{"formula": "β-Si3N4 (0001) with surface densities of 6.0 nm⁻² for NH2 and 6.0 nm⁻² for NH", "case": "surface N atom (bonded to H and Si, and to Si of the adsorbate; level with the adsorbate-free surface's top heavy atom) beside the adsorbed product of the step N-H* + N-SiCl3* → (N)2SiCl2* + HCl (earlier: SiCl4 binds at N-H and loses Cl as HCl), surface coverage 0.67 nm⁻²", "xc": "HSE06 ΔSCF on r2SCAN+rVV10 geometries", "remark": "its lab check passed, but had no case like this; the product may have lower forms", "N 1s XPS peak position on a binding-energy scale zeroed at the adsorbate-free surface's vacuum level and calibrated with one measured line [eV]": 401.92, "N 1s relative binding energy (substrate line set to zero) [eV]": 1.48}
{"formula": "Ru(0001) with one fcc-bound H atom per top-layer Ru atom", "case": "N atom (in C6H18N3Sn; bonded to 2 C and Sn, and to Ru of the surface) of reacted Sn(NMe2)4 (split into C6H18N3Sn (on Ru) and C2H7N (with H from the slab, with no bond to the surface)), surface coverage 0.99 nm⁻²", "xc": "r2SCAN ΔSCF on r2SCAN+rVV10 geometries", "remark": "its lab check passed, but had no case like this; other products may be lower", "N 1s core-level binding energy relative to EF (calibrated against one experimental peak) [eV]": 397.51}
{"formula": "non-crystalline SiO2 carrying 4.1 OH per nm² of surface", "case": "N atom (in C4H13N2Si; bonded to 2 C and Si) of the adsorbed product of the step O-H* + SiH(NMe2)3 → O-SiH(NMe2)2* + HNMe2, surface coverage 0.69 nm⁻²", "xc": "PBEsol ΔSCF on r2SCAN+rVV10 geometries", "remark": "its lab check passed, but had no case like this; one small patch, and a learned potential made the glass; the surface is metastable, as it has a lower form; the product may have lower forms", "N 1s XPS peak position on a binding-energy scale zeroed at the adsorbate-free surface's vacuum level and calibrated with one measured line [eV]": 404.23}
{"formula": "uncovered (111) face of iridium", "case": "N atom (bonded to O, and to 3 Ir of the surface) of intact adsorbed NO, surface coverage 0.98 nm⁻²", "xc": "RPBE ΔSCF on r2SCAN+rVV10 geometries", "N 1s core-level binding energy relative to EF (calibrated against one experimental peak) [eV]": 400.54}
{"formula": "non-crystalline HfO2 carrying 6.7 fluorine atoms per nm² of surface", "case": "N atom (bonded to 2 C, and to Hf of the surface) of intact adsorbed pyridine, surface coverage 0.84 nm⁻²", "xc": "r2SCAN ΔSCF on r2SCAN+rVV10 geometries", "remark": "its lab check passed, but had no case like this; one small patch, and a learned potential made the glass; the surface is metastable, as it has a lower form", "N 1s XPS peak position on a binding-energy scale zeroed at the adsorbate-free surface's vacuum level and calibrated with one measured line [eV]": 405.43}